## Ca2Sc2Sn2O (space group I4/mmm)
r²SCAN results
volume-specific absorption cross-section σ_abs/V of a small sphere in H₂O (400–700 nm): 15 μm²/μm³
volume-specific absorption cross-section σ_abs/V of a small sphere in H₂O (700–1350 nm): 5.6 μm²/μm³

## MnICl (space group P21/m)
r²SCAN+U+rVV10 results
in-plane m_e*: 1.2 m₀
electron DOS mass m_de: 4.7 m₀
N_c at 300 K: 2.5e+20 cm^-3
energy of the next same-spin conduction band above the lowest conduction band: 0.18 eV
hole effective mass: 0.81 m₀
in-plane effective mass of holes: 0.57 m₀

## SrIr (space group R-3m)
r²SCAN+rVV10 results
intraband plasma frequency: 3.17 eV
Fermi velocity v_F (rms): 4.16 ×10⁵ m/s
resistivity–mean free path product (ρλ): 22.0 ×10⁻¹⁶ Ω m²
ω_p,min: 0.93 eV
largest principal plasma frequency: 3.83 eV
best-axis ρλ: 15.2 ×10⁻¹⁶ Ω m²

## Tl6UO12 (space group R-3)
r²SCAN results
m_h* (ab plane): 2.3 m₀
c-axis hole effective mass: 2.6 m₀

## Rh2Sb (space group Fm-3m)
r²SCAN results
number of electrons in occupied 4d states per Rh atom: 8.5
occupied Rh 4d band center relative to the Fermi level: -2.29 eV
number of electrons in occupied 5s states per Sb atom: 1.5
occupied Sb 5s band center relative to the Fermi level: -10.54 eV
number of electrons in occupied 5p states per Sb atom: 3.1
occupied Sb 5p band center relative to the Fermi level: -4.48 eV

## Tl2CdNp3O12 (space group C2/m)
r²SCAN+U results
Np–O nearest-neighbor distance: 1.87 Å
Cd–O nearest-neighbor distance: 2.24 Å
Tl–O nearest-neighbor distance: 2.87 Å

## Hf2ZrBi (space group P21/m)
r²SCAN results
average QTAIM atomic volume of Hf: 20.2 Å^3
average QTAIM atomic volume of Zr: 19.6 Å^3
average QTAIM atomic volume of Bi: 33.9 Å^3

## Zr2SnGeTe2 (space group P-4m2)
r²SCAN results
volume-specific absorption cross-section σ_abs/V of a small sphere in H₂O (400–700 nm): 9.7 μm²/μm³
volume-specific absorption cross-section σ_abs/V of a small sphere in H₂O (700–1350 nm): 3.5 μm²/μm³

## Ca3SbBO3 (space group P63/mmc), Sb-121 Mossbauer data
r²SCAN results
Sb Mössbauer isomer shift with respect to InSb: 1.93 mm/s
eQV_zz(Sb): 1.80 mm/s
EFG V_zz (Sb): -4.11 ×10²¹ V/m²
η_Q(Sb): 0.00

## KCuTiSe3 (space group P21/m)
r²SCAN results
electron DOS mass m_de: 1.9 m₀
N_c at 300 K: 6.6e+19 cm^-3
CB1–CB2 separation: 0.04 eV
hole effective mass: 0.81 m₀
hole density-of-states effective mass: 1.7 m₀
VB effective density of states at 300 K: 5.7e+19 cm^-3

## LaFe2Ga8 (space group Pbam)
r²SCAN results
remark: metallic, and in good metals electrons carry most of the heat
bulk-to-shear modulus ratio: 1.45
longitudinal sound velocity: 4.80 km s⁻¹
shear wave velocity: 2.88 km s⁻¹
average acoustic velocity: 3.18 km s⁻¹
T_D: 371 K
lower limit of lattice thermal conductivity: 0.90 W/(m·K)

## Sc3RhGa12 (space group P4/mmm)
r²SCAN results
formation energy per atom: -0.4 eV atom⁻¹

## CsErSe2 (space group R-3m)
r²SCAN+rVV10 shifted to the HSE06 gap results
ordinary refractive index at 589 nm: 2.46
refractive index n in the crystallographic c direction at λ = 589 nm: 2.37

## HfAu4In (space group C2/m)
r²SCAN results
second-order elastic constant C44: 60.2 GPa
second-order elastic constant C55: 38.9 GPa
second-order elastic constant C66: 57.3 GPa
second-order elastic constant C15: 13.8 GPa
second-order elastic constant C25: -5.5 GPa
second-order elastic constant C35: 20.7 GPa

## CaRuGa5 (space group P4/mmm)
r²SCAN results
spectral reflectance R(λ) at 450 nm: 59 %
spectral reflectance R(λ) at 550 nm: 59 %
spectral reflectance R(λ) at 633 nm: 61 %
spectral reflectance R(λ) at 650 nm: 61 %

## YHfSbO6 (space group P-31c)
r²SCAN results
computed SOC-corrected minimum direct gap: 4.37 eV